- CHf<sub>3</sub>O<sub>4</sub> (space group R-3m): r²SCAN density 11.19 g/cm³, energy above competing phases 150 meV/atom, cohesive energy 7.73 eV/atom